{"compound": "alpha-quartz SiO2", "space_group": "P3221", "system": "Al on Si's site next to C on Si's site, charge -1, C1 symmetry", "method": "RPBE at r2SCAN's lattice", "defect bond length d_C-O (shortest) [Å]": 1.332}
{"compound": "clean Ir(111)", "system": "C atom (bonded to O and S, and to Ir of the surface) of intact adsorbed COS, adsorption density 0.98 nm⁻²", "method": "r2SCAN+rVV10", "remark": "at best metastable, as a reacted form is lower", "r(C-O) [Å]": 1.22, "r(C-S) [Å]": 1.67, "adsorbate–substrate bond distance d(C–Ir) [Å]": 1.98, "z coordinate relative to the highest non-hydrogen atom of the slab without adsorbate [Å]": 2.0}